| compound | space group | method | magnetic moment [μ_B/atom] |
|---|---|---|---|
| CsClF | I4/mmm | rev-vdW-DF2 | 0.00 |